crystal & space group & theory & result \\
\hline
Pt2B & Pnnm & r2SCAN & enthalpy of formation -0.25 eV/atom \\
chalcopyrite CuBSe$_2$ & - & r2SCANh & calculated minimum direct band gap 2.30 eV; density ρ 5.72 g/cc; formation energy with respect to competing phases 3 meV/atom \\